Calculated properties

At the MACE-MPA-0 (machine-learned potential) level, rhombohedral Mo3PtSe8 (molybdenum platinum selenide) (R-3) shows a volume of 19 Å^3/atom.